TiPtZnIn (F-43m) by SCAN (remark: doubtful: it includes the strain energy of another functional's geometry) → enthalpy of formation -0.55 eV per atom
Sn6SiO8 (F-43m) by PBEsol → enthalpy of formation -1.61 eV per atom
Ru6Hf2C (Fm-3m) by HSE06 (remark: doubtful: it includes the strain energy of another functional's geometry) → enthalpy of formation -0.47 eV per atom
In2AuPd (P-3m1) by HSE06 → enthalpy of formation -0.43 eV per atom
Li2HfBr6 (R-3) by PBEsol → enthalpy of formation -1.64 eV per atom
Hf2GaN (P63/mmc) by r²SCAN-L → enthalpy of formation -1.19 eV per atom
InGa5P6 (R3) by MS-PBEl → enthalpy of formation -0.36 eV per atom
ordered Mg0.2Hg0.8Te (R3m) by LDA (remark: doubtful: it includes the strain energy of another functional's geometry) → enthalpy of formation -0.24 eV per atom
Ga2AgLiSe4 (I-4) by N12 → enthalpy of formation -0.63 eV per atom
NaLaSn2O6 (R3) by WC → enthalpy of formation -2.15 eV per atom
ordered W1.5Mo3.5Ta (Immm) by AM05 (remark: doubtful: it includes the strain energy of another functional's geometry) → enthalpy of formation -0.08 eV per atom
CuSr2Ba (P4mm) by r²SCAN → enthalpy of formation 0.05 eV per atom
Al3BN2P2 (P-4m2) by r²SCAN → enthalpy of formation -0.88 eV per atom
MoZrCN (P-6) by BEEF-vdW → enthalpy of formation -0.47 eV per atom
Ir2HfSi2 (I4/mmm) by MACE-MPA-0 (machine-learned potential) → enthalpy of formation -0.87 eV per atom
Ti2ZnAl (I4/mmm) by PBEsol → enthalpy of formation -0.32 eV per atom